Computed values

* gaseous NbO2Cl, name: chlorodioxoniobium: binary-encounter-Bethe (BEB) theory on G0W0 levels//ωB97X-D3(BJ) (remark: not checked against measurements) total electron impact ionisation cross-section at 12 eV 0.0699 Å², total electron impact ionisation cross-section at 15 eV 1.31 Å², total electron impact ionisation cross-section at 20 eV 3.81 Å², total electron impact ionisation cross-section at 30 eV 7.10 Å², total electron impact ionisation cross-section at 50 eV 9.97 Å², total electron impact ionisation cross-section at 70 eV 10.8 Å²
* gaseous NH2Br, name: bromoamine: binary-encounter-Bethe (BEB) theory on G0W0 levels//ωB97X-D3(BJ) (remark: not checked against measurements) total electron impact ionisation cross-section at 12 eV 0.395 Å², total electron impact ionisation cross-section at 15 eV 1.33 Å², total electron impact ionisation cross-section at 20 eV 2.95 Å², total electron impact ionisation cross-section at 30 eV 5.09 Å², total electron impact ionisation cross-section at 50 eV 6.75 Å², total electron impact ionisation cross-section at 70 eV 7.01 Å²
* gaseous TaF5(SMe2), name: (dimethyl sulfide)pentafluorotantalum: binary-encounter-Bethe (BEB) theory on G0W0 levels//ωB97X-D3(BJ) (remark: not checked against measurements) total electron impact ionisation cross-section at 12 eV 0.128 Å², total electron impact ionisation cross-section at 15 eV 0.749 Å², total electron impact ionisation cross-section at 20 eV 4.12 Å², total electron impact ionisation cross-section at 30 eV 10.1 Å², total electron impact ionisation cross-section at 50 eV 15.9 Å², total electron impact ionisation cross-section at 70 eV 18.0 Å²
* gaseous InCl3(thf), name: trichloro(tetrahydrofuran)indium: binary-encounter-Bethe (BEB) theory on G0W0 levels//ωB97X-D3(BJ) (remark: not checked against measurements) total electron impact ionisation cross-section at 12 eV 0.436 Å², total electron impact ionisation cross-section at 15 eV 3.45 Å², total electron impact ionisation cross-section at 20 eV 9.17 Å², total electron impact ionisation cross-section at 30 eV 17.4 Å², total electron impact ionisation cross-section at 50 eV 24.4 Å², total electron impact ionisation cross-section at 70 eV 25.9 Å²
* gaseous Ga(OAc)3, name: tris(acetato)gallium: binary-encounter-Bethe (BEB) theory on G0W0 levels//ωB97X-D3(BJ) (remark: not checked against measurements) total electron impact ionisation cross-section at 12 eV 0.217 Å², total electron impact ionisation cross-section at 15 eV 1.87 Å², total electron impact ionisation cross-section at 20 eV 6.72 Å², total electron impact ionisation cross-section at 30 eV 14.8 Å², total electron impact ionisation cross-section at 50 eV 22.7 Å², total electron impact ionisation cross-section at 70 eV 25.3 Å²
* gaseous SnEtCl3, name: trichloro(ethyl)tin: binary-encounter-Bethe (BEB) theory on G0W0 levels//ωB97X-D3(BJ) (remark: not checked against measurements) total electron impact ionisation cross-section at 12 eV 0.149 Å², total electron impact ionisation cross-section at 15 eV 2.50 Å², total electron impact ionisation cross-section at 20 eV 7.31 Å², total electron impact ionisation cross-section at 30 eV 13.8 Å², total electron impact ionisation cross-section at 50 eV 18.7 Å², total electron impact ionisation cross-section at 70 eV 19.5 Å²
* gaseous AlCl3(thf), name: trichloro(tetrahydrofuran)aluminium: binary-encounter-Bethe (BEB) theory on G0W0 levels//ωB97X-D3(BJ) (remark: not checked against measurements) total electron impact ionisation cross-section at 12 eV 0.349 Å², total electron impact ionisation cross-section at 15 eV 3.15 Å², total electron impact ionisation cross-section at 20 eV 8.75 Å², total electron impact ionisation cross-section at 30 eV 16.8 Å², total electron impact ionisation cross-section at 50 eV 23.4 Å², total electron impact ionisation cross-section at 70 eV 24.7 Å²
* gaseous LaCl3(py), name: trichloro(pyridine)lanthanum: binary-encounter-Bethe (BEB) theory on G0W0 levels//ωB97X-D3(BJ) (remark: not checked against measurements) total electron impact ionisation cross-section at 12 eV 1.20 Å², total electron impact ionisation cross-section at 15 eV 5.34 Å², total electron impact ionisation cross-section at 20 eV 11.7 Å², total electron impact ionisation cross-section at 30 eV 20.5 Å², total electron impact ionisation cross-section at 50 eV 27.5 Å², total electron impact ionisation cross-section at 70 eV 28.7 Å²